Simulation summary

compound  case  method  remark  result
substrate-free HfO<sub>2</sub> film 6 cation layers thick, cut parallel to the (001) plane of the monoclinic P21/c crystal  2×1 cell, bare, doped with 1 N for O and 1 F for O per 53 Å² cell, dopants in the second cation layer  r2SCAN on r2SCAN+rVV10 geometries  the same calculation in r2SCAN+rVV10 missed its lab check  segregation energy (mid-slab reference, negative values favourable) -0.031 eV per N
interstitial O near the interface of amorphous HfO2 on monolayer MoS2  0.1 Å into the monolayer MoS2 from interface 1, bonded to 1 S at charge 0, bonded to 1 H + 1 Hf at charge -2  TASK  one site in one model; a metastable level in HSE06; the defect moves or rebonds away from this site; the same calculation in HSE06 missed its lab check  trap energy above the valence band of 1L MoS<sub>2</sub>, -1/-2 transition 0.96 eV
(La, V)-codoped t-HfO<sub>2</sub> (P42/nmc) with dopants on 3.12% and 3.12% of cation sites, respectively  zero stress, one Hf<sub>30</sub>LaVO<sub>64</sub> special quasirandom structure (SQS)  r2SCAN+rVV10  the tetragonal cell is distorted, and is tetragonal only on average  effective coordination number around La 7.8; average bond length l<sub>av</sub> of La 2.411 Å; effective coordination number around Hf 6.5; average bond length l<sub>av</sub> of Hf 2.129 Å; effective coordination number around V 3.9; average bond length l<sub>av</sub> of V 1.730 Å
reaction MoBr<sub>4</sub>* + SiH<sub>3</sub>* → MoBr<sub>3</sub>* + SiH<sub>3</sub>Br* on Mo/Si-terminated tetragonal MoSi<sub>2</sub>(110)  -  rev-vdW-DF2  -  molybdenum-bromine distance in the activated complex (bond being broken) 4.37 Å; Br-Si bond length in the transition state (forming bond) 3.06 Å; absolute value of the transition-state imaginary frequency, frozen slab 41 cm⁻¹; transition-state net Bader charge of the adsorbate -1.30 e; ΔZPE‡ (forward) -0.01 eV
diamond(111) surface whose top C atoms each carry one H  ordered monolayer of the alkene C6H12 (C-H* + R-CH=CH2 → C-CH2CH2R*, R = butyl), grafting density 4.56 molecules/nm², 1 per simulation cell  r2SCAN+rVV10 on rev-vdW-DF2 geometries  this kind of calculation missed its lab check; such changes were mostly too negative  WF shift vs. uncoated substrate (flat-band vacuum-level step) -0.39 eV
H-covered Ge(111) with one adatom bound to each topmost Ge  etch step Br2(g) → Br (on a further Ge) + Br (on a further Ge), with the surface's Ge-Ge and Ge-Ge parted, and Ge-H formed (the first reaction of Br2 near the Ge-Ge back bond of (*Ge)GeBr3), simulation box with 1.25 nm² in-plane area  rev-vdW-DF2//r2SCAN+rVV10  not checked against measurements  reactant adsorption energy (negative if bound) -0.48 eV; energy of reaction (infinitely separated reactants to product) -0.47 eV
complex between the products NiI<sub>2</sub> and HCl of the gas-phase NiClI + HI protolysis  in the S = 1 spin state  ωB97X-D3(BJ)  -  H-Cl internuclear distance for the bond formed in going from reactants to products 1.29 Å; Mayer bond order of the H–Cl bond formed in the reaction 0.93
adsorbate-free Si(100) with buckled Si-Si dimers in a p(2×2) arrangement  surface Si atom (bonded to 3 Si, and to O of the adsorbate; 0.3 Å below the adsorbate-free surface's top heavy atom; one of 2 alike) beside reacted RuO4 (inserted into a surface Si-Si bond), coverage = 0.85/nm2  r2SCAN ΔSCF on r2SCAN+rVV10 geometries  its lab check passed, but had no case like this; other products may be lower  Si 2p3/2 binding energy (referenced to the vacuum level of the adsorbate-free surface, calibrated to one measured line) 104.48 eV; Si 2p3/2 BE shift from the substrate signal 0.23 eV; ΔBE_initial(Si 2p3/2) vs. substrate peak -0.02 eV; core-hole screening contribution to the Si 2p3/2 BE shift relative to the substrate signal 0.25 eV
clean Ni(111)  band of the symmetric Mo-O stretch of O bonded to Mo and Ni (one mode per cell) at the reacting site after the step MoO2Cl2 → MoO2Cl* + Cl*, computational cell 0.8 nm² in area  r2SCAN+rVV10  such values missed their lab check in r2SCAN+rVV10; the product may have lower forms  harmonic vibrational wavenumber ν̃ 839 cm⁻¹
gaseous InBr3(NCMe)  name: (acetonitrile)tribromoindium  CCSD(T)//ωB97X-D3(BJ)  not checked against measurements  vertical ionisation energy (VIE) 9.99 eV; adiabatic ionisation potential (AIP) 9.26 eV; electron affinity at the fixed neutral geometry 0.29 eV; adiabatic electron affinity (anion is a weakly bound complex of fragments) 2.03 eV; vertical detachment energy (VDE) of the anion as a loosely bound fragment complex 3.79 eV
one Ar atom on free-standing monolayer h-BN with a triangular 16-atom hole (ten B and six N) whose 12 rim atoms are replaced by O  the defect, once relaxed, is different on its two sides, one of which is termed upper  r2SCAN+rVV10  r2SCAN+rVV10 missed its lab check on the few such cases measured  upper-side physisorption binding energy, negative if binding is favourable -0.088 eV
gaseous Pd(OH)(dmap)  name: (1-dimethylamino-2-propoxo)(hydroxo)palladium  ωB97M-V//ωB97X-D3(BJ)  -  electronic energy difference (triplet minus singlet) 0.50 eV
hydroxylated α-cristobalite SiO<sub>2</sub>(101) (single silanols, 4.9 OH/nm²)  band of the O-H stretch of hydrogen-bonded OH bonded to Si (one mode per cell) at the reacting site after the step O-HfBr3* + NH3 → O-HfBr2(NH2)* + HBr (earlier: HfBr4 binds at O-H and loses Br as HBr), computational cell 1.6 nm² in area  rev-vdW-DF2  such values missed their lab check in r2SCAN+rVV10; the product may have lower forms  harmonic vibrational wavenumber ν̃ 2980 cm⁻¹
InGaZnO4 (R3m) with Re on 11.1% of the Ga sites (1.4×10²¹ cm⁻³)  crystal with Ga and Zn in separate layers, periodic array of neutral dopants, at the undoped r2SCAN lattice, site symmetry m, no spin-orbit coupling  r2SCAN meta-GGA  not checked against measurements; another form is close in energy, and other methods may prefer it; one dopant per cell can't show mixed charge states  host-band free-carrier density normalised to the dopant density 0.00
reaction SiHCl3* → SiCl3* + H* on Si-terminated MnP-type RhSi(011) (axes b < a < c) precovered with 3.8 CH2CHCH2 per nm²  slab area 1.58 × 10⁻¹⁴ cm² per cell  harmonic transition-state theory on rev-vdW-DF2  this method missed its lab check on clean surfaces' barriers; the layer has a lower arrangement that the search missed; the layer rearranges into a higher form than its reference, and a lower one may exist; any barrier to entering the layer is left out; may be too fast, as any rise to the separated fragments isn't counted; further bonds break past the saddle  log10 of the reactive sticking probability at 300 °C, assuming no blocking by the layer -4.6
the gas-phase dissociative ionization e⁻ + PH(NMe2) → PH + NMe2⁺ (rearranged) + 2 e⁻  -  PBE0-D3(BJ)//ωB97X-D3(BJ)  not checked against measurements  0 K thermochemical limit for the reaction 8.77 eV